First-principles data

crystal & symmetry & theory & lowest Γ-point phonon frequency excluding acoustic modes (imaginary reported as negative) [cm-1] \\
\hline
Ba6NaCd2In3 & Immm & r²SCAN & 24.39 \\